Computed values

crystal & space group & lab value & theory & formation enthalpy [eV per atom] \\
\hline
tetraarsenic trisulfide & P6$_{3}$mc & - & r²SCAN+rVV10 & -0.08 \\
HfIr$_{2}$ & Fm$\bar{3}$m & - & DFT (r2SCAN) & -0.25 \\
Mg$_{2}$Ni$_{9}$Ga$_{8}$ & I4/m & - & DFT (r2SCAN) & -0.35 \\
Sr$_{2}$AuSi$_{3}$ & P6/mmm & - & DFT (r2SCAN) & -0.68 \\
TaO(AsO$_{4}$) & C2 & - & DFT (r2SCAN) & -2.20 \\
LuScPd$_{4}$Ag$_{4}$ & Amm2 & - & DFT-PBEsol & -0.58 \\
LiBe$_{6}$ & R$\bar{3}$ & - & DFT (r2SCAN) & 0.12 \\
MgTiN$_{2}$ & Fd$\bar{3}$m & - & DFT (r2SCAN) & -1.58 \\
Sc4TiO8 & Amm2 & - & DFT (r2SCAN) & -3.71 \\
Nb3Bi & Pm-3n & - & r²SCAN+rVV10 & -0.07 \\
Lu$_{7}$ThV$_{5}$Re$_{2}$OsB$_{32}$ & Pm & - & hybrid DFT (HSE06) & -0.77 \\
NaSnBi$_{3}$ & R3m & - & r²SCAN+rVV10 & -0.12 \\
Cd$_{2}$Sn$_{5}$O$_{9}$Te$_{2}$ & P1 & - & r²SCAN+rVV10 & -1.55 \\
CsZnAuTe$_{2}$ & Cmme & - & hybrid DFT (HSE06) & -0.72 \\
Li$_{3}$Cu & Pnma & - & DFT (r2SCAN) & 0.09 \\
PdTe$_{3}$ & R$\bar{3}$m & - & r²SCAN+rVV10 & -0.16 \\
Li2Ba3ZrSi2O8(SO4)2 & P-3 & - & DFT (r2SCAN) & -2.75 \\
Bi$_{4}$Ta$_{9}$Nb$_{3}$S$_{24}$ & P$\bar{6}$2m & - & hybrid DFT (HSE06) & -1.09 \\
InGeSe$_{3}$ & P$\bar{3}$1m & - & r²SCAN+rVV10 & -0.52 \\
Nd2BiO2 & P-3m1 & - & r²SCAN+rVV10 & -2.75 \\
Bi$_{2}$PtTe$_{4}$ & R$\bar{3}$m & - & r²SCAN+D4 & -0.17 \\
Li$_{5}$B$_{4}$ & P$\bar{3}$m1 & - & DFT (r2SCAN) & -0.17 \\
BiScS3 & P21/m & - & DFT (r2SCAN) & -1.28 \\
BaNi$_{2}$F$_{6}$ & Pnma & - & r²SCAN+U & -2.93 \\
ZnPt$_{2}$O$_{5}$ & Pmn2$_{1}$ & - & hybrid DFT (HSE06) & -0.74 \\
K$_{2}$Mg$_{2}$Zn$_{15}$ & R$\bar{3}$m & - & DFT (r2SCAN) & -0.01 \\
gallium(III) phosphide & P4$_{2}$/mnm & GaP (sphalerite, F-43m): formation enthalpy -24.4 kcal/mol, or -0.529 eV/atom (298 K, dissociation pressure) & DFT (r2SCAN) & -0.43 \\
NaTlS & Pnma & - & DFT (r2SCAN) & -0.81 \\
ordered In$_{0.25}$Al$_{0.75}$As & I$\bar{4}$2m & - & r²SCAN+rVV10 & -0.54 \\
Sn3As3P & I213 & - & r²SCAN+rVV10 & -0.04 \\
strontium zinc oxysulfide & P6$_{3}$mc & - & DFT (r2SCAN) & -2.05 \\
ordered Sc$_{1.5}$In$_{0.5}$N & P6$_{3}$/mmc & - & DFT (r2SCAN) & -1.64 \\